Computed values

- ordered NiP0.5As0.5 in Amm2, no. 38: DFT (r2SCAN) density of states within about 0.4 eV of the Fermi energy 0.461 states/eV per atom
- PtRhCo2 in P3m1, no. 156: MACE-MPA-0 (machine-learned potential) incompressibility 223 GPa
- PtVSSe3 in P3m1, no. 156, +1.5% shear strain between [1-100] and [0001]: PBE+D3(BJ) net magnetization 0.21 μ_B/atom
- ordered In0.5Ga0.5Se in R3m, no. 160, -1% biaxial strain in the (0001) plane: PBE+D3(BJ) wavenumber of the lowest-lying optical phonon at the Brillouin zone centre (negative if imaginary) 46.27 cm⁻¹
- ordered Ga0.5Al0.5Sb in P3m1, no. 156, -1% biaxial strain in the (11-20) plane: DFT (PBEsol) (remark: doubtful: the gap is so narrow that the bands may be crossed or inverted) calculated electronic band gap 0.11 eV
- Ge5Si7 in Pmm2, no. 25: GFN1-xTB (tight binding) incompressibility 78 GPa
- ordered W0.5Mo0.5Se2 in Pmn21, no. 31: PBE+D3(BJ) ΔHf -0.51 eV atom⁻¹
- cubic V3Si, at 12 GPa: DFT (PBEsol) density of states within about 0.2 eV of the Fermi energy 1.470 states/eV per atom
- LiFeO2 in C2/m: DFT (r2SCAN) net magnetization 0.00 μ_B/atom
- Nb2TaSrC6 in Cm, no. 8, -1.2% biaxial strain in the (010) plane: DFT (PBE) lattice parameter a 6.832 Å, lattice constant b 11.67 Å, cell parameter along the c axis 3.316 Å, density 6.965 g/cc, mean nearest-neighbour (NN) spacing 1.728 Å, distance from strontium to the closest atom in its first coordination shell 2.701 Å
- vacancy-ordered double perovskite Cs2SnCl6 in Fm-3m, -2% biaxial strain in the (110) plane: PET-OMAD-S (machine-learned potential) strain energy 1.878 meV per atom, ⟨σ∥⟩ (tension positive) -0.488 GPa
- α-Co in P63/mmc, no. 194: DFT (PBEsol) density of states within about 0.2 eV of the Fermi energy 0.839 states/eV per atom, average band velocity magnitude at EF 3.784 10⁵ m/s, spin polarization P close to the Fermi level -61.19 %, modulus of rigidity (Hill average) 120.9 GPa, Young's modulus E in the Hill approximation 311.2 GPa, elastic stiffness coefficient c11 412.7 GPa; vs observed: shear modulus = 75 GPa, Young's modulus = 209 GPa (298 K), C11 = 307 GPa (hexagonal, single crystal, 298 K, adiabatic)
- La2TiCoO6 in Fm-3m: DFT (r2SCAN) atomic volume 12.0 Å³/atom
- In3AlO6 in R32: DFT (PBE) (remark: doubtful: it includes the strain energy of another functional's geometry) ΔHf -1.84 eV atom⁻¹
- FeLaSi in P4/nmm, no. 129, +1% uniaxial strain along [110]: DFT (PBE) density of states within about 0.2 eV of the Fermi energy 0.937 states/eV per atom, strain energy 0.973 meV per atom, σ (uniaxial, tension positive) 1.663 GPa
- Ta2FeSr3O9 in C2, no. 5: DFT (r2SCAN) net magnetization 0.27 μ_B/atom